Calculated properties

| Crystal | Symmetry | Case | Functional | Ideal work of separation (rigid, fully separated) [J m⁻²] |
|---|---|---|---|---|
| Al | Fm$\bar{3}$m | cleavage along a (111) plane doped with Pd at Al sites, Pd areal density 3.63 nm⁻², i.e. 1 per 4 in-plane primitive cells, uncharged cell, interlayer spacing 2.30 Å at the cut | r²SCAN | 1.905 |
| Cu | Fm$\bar{3}$m | cleavage along a (111) plane doped with Sn at Cu sites, Sn areal density 4.52 nm⁻², i.e. 1 per 4 in-plane primitive cells, uncharged cell, interlayer spacing 2.06 Å at the cut | r²SCAN | 2.266 |